TaPt3 (space group Pmmn)
functional: GGA-PBEsol
electronic density of states near the Fermi level (within about 0.4 eV): 0.533 states/eV per atom

Co3Si (space group P63/mmc)
functional: r²SCAN
remark: doubtful: a missing or small moment may come from starting with too little spin, or none
electronic density of states near the Fermi level (within about 0.4 eV): 1.061 states/eV per atom

purple plague (Al$_2$Au) (space group Fm$\bar{3}$m)
functional: AM05
electronic density of states near the Fermi level (within about 0.4 eV): 0.299 states/eV per atom

TaSe$_2$ (space group P$\bar{6}$m2), substitutional Pd impurity at the Ta site (site 1 of 3), 1/16 substitution
functional: r2SCAN+D3(BJ)
remark: doubtful: the cells may differ in a second way, such as a distortion that only some of them made, so their differences needn't come from the stated change
electronic density of states near the Fermi level (within about 0.4 eV): 0.495 states/eV per atom